DFT results

Calculations on an ordered monolayer of the silanetriol C8H20O3Si (O-H* + R-Si(OH)3 → O-Si(OH)2R* + H2O, R = octyl) on hydroxylated monoclinic HfO2(-111), with 2.3 terminal OH and 2.3 bridging OH per nm² with r²SCAN+rVV10 on rev-vdW-DF2 geometries (remark: this kind of calculation missed its lab check; the silanes aren't cross-linked; at one density or more, protons moved, so the layer isn't quite the equation's product; at one density or more, includes a rearrangement of the surface) yield a packing density with the lowest energy per molecule (out of 2.29 and 4.58) of 2.29 molecules/nm².